tetragonal BaSrTi₂O₆ (space group P4mm), +1.6% biaxial strain in the (001) plane | DFT-PBEsol (remark: doubtful) | shortest Ti nearest-neighbour distance: 1.875 Å | longest Ti bond length in the first coordination shell: 2.041 Å
monoclinic Ti₂Al₂C₃ (space group C2/m) | DFT-r2SCAN | shortest Ti nearest-neighbour distance: 2.075 Å | longest Ti bond length in the first coordination shell: 2.188 Å
monoclinic Hf₂TiPd₄P₄ (space group Pm) | DFT-r2SCAN | shortest Ti nearest-neighbour distance: 2.454 Å | longest Ti bond length in the first coordination shell: 3.049 Å
monoclinic Ti₂W₅ (space group C2/m) | DFT-r2SCAN | shortest Ti nearest-neighbour distance: 2.743 Å | longest Ti bond length in the first coordination shell: 3.205 Å
monoclinic TiCo₅ (space group Cm) | DFT-PBEsol | shortest Ti nearest-neighbour distance: 2.445 Å | longest Ti bond length in the first coordination shell: 2.562 Å
monoclinic TiPtTe₄ (space group P2/m) | r2SCAN+D3(BJ) | shortest Ti nearest-neighbour distance: 2.746 Å | longest Ti bond length in the first coordination shell: 2.784 Å
monoclinic Ti₃Se₄ (space group C2/m) | DFT-PBEsol | shortest Ti nearest-neighbour distance: 2.515 Å | longest Ti bond length in the first coordination shell: 2.716 Å
monoclinic TiSiGe (space group P2/c) | DFT-r2SCAN | shortest Ti nearest-neighbour distance: 2.548 Å | longest Ti bond length in the first coordination shell: 3.260 Å
monoclinic Ti₃NbAl₈ (space group Cm) | DFT-r2SCAN | shortest Ti nearest-neighbour distance: 2.706 Å | longest Ti bond length in the first coordination shell: 3.032 Å